Computed values

We ran transition-state theory on HSE06-D3(BJ)//r2SCAN+rVV10 on the reaction O-Zr(C5H5)(NMe2)2* + H2O + H2O → O-Zr(C5H5)(NMe2)(OH)* + HNMe2 + H2O (co-reactant's ligand exchange; following O-H* + ZrCp(NMe2)3 → O-Zr(C5H5)(NMe2)2* + HNMe2; the grafted Zr is bonded to one O of the surface) on hydroxylated α-cristobalite SiO₂(101) with 4.9 single silanols per nm² (1.63 nm² cell) (remark: r2SCAN+rVV10 missed its lab check on barriers; a higher saddle may lie on the way; the products lie above the transition state) and found that its log10 k (s⁻¹) for barrier crossing from the adsorbed state, 100 °C is 3.4, its log10 k (s⁻¹) for barrier crossing from the adsorbed state, 200 °C is 5.5, its log10 k (s⁻¹) for barrier crossing from the adsorbed state, 300 °C is 6.8 and its log10 k (s⁻¹) for barrier crossing from the adsorbed state, 400 °C is 7.8. When the reaction NH3(g) → NH2* + H* (dissociative adsorption) at two neighbouring rebonded atoms at a step's foot (bare Si and bare Si) on clean, stepped (001) surface of silicon (2×1, SB steps, rebonded edge) (4.73 nm² cell) is calculated with transition-state theory on rev-vdW-DF2//r2SCAN+rVV10 (remark: r2SCAN+rVV10 missed its lab check on barriers; its electronic state is in doubt; other bonds change too; the steps were kept buckled, though a level form with spins is lower in some methods), the log10 k (s⁻¹) for barrier crossing from the adsorbed state, 400 °C is 8.4, the log10 k (s⁻¹) for barrier crossing from the adsorbed state, 600 °C is 9.3, the log10 k (s⁻¹) for barrier crossing from the adsorbed state, 800 °C is 9.9 and the log10 k (s⁻¹) for barrier crossing from the adsorbed state, 1000 °C is 10.3. We ran transition-state theory on rev-vdW-DF2//r2SCAN+rVV10 on the reaction PH2* → PH* + H* (decomposition of an adsorbed fragment; the group's H moves to a surface Si atom that is two bonds from its site, and its P atom bonds to a surface Ge atom that is two bonds from its site) at the two atoms of one dimer (Si-PH2 and Si-H) on otherwise clean Si(001)-2×1 in which one Ge atom sits in the nearest like top site that has no bond to the site (2.36 nm² cell) (remark: r2SCAN+rVV10 missed its lab check on barriers; a bare dimer is flat rather than buckled in some state; a spin crossing wasn't calculated) and found that its log k (base 10, s⁻¹), 400 °C is 5.9, its log k (base 10, s⁻¹), 600 °C is 7.5, its log k (base 10, s⁻¹), 800 °C is 8.4 and its log k (base 10, s⁻¹), 1000 °C is 9.1.